DFT results

HSE06 hybrid DFT predicts that trigonal Th<sub>2</sub>(CN<sub>2</sub>)N<sub>2</sub> (P-3m1, no. 164) has a computed least direct gap of 3.14 eV and a computed band gap with spin-orbit coupling of 3.08 eV.